Calculations on the complex formed by a F substitutional on O and a F substitutional on O in cubic scandium(III) oxide (space group Ia$\bar{3}$, cubic) (charge 0, atom: Sc with 4 O at 2.06 to 2.19 Å and 2 F at 2.06 to 2.66 Å, 2.0 Å from the defect) with PBEsol ΔSCF on r2SCAN geometries (remark: such values missed their lab check, which had only other elements) yield a Sc 2p core-level shift relative to the same site in the perfect crystal of -0.90 eV and a Sc 2p core-level binding energy shift relative to the average over Sc sites in the perfect crystal of -0.93 eV.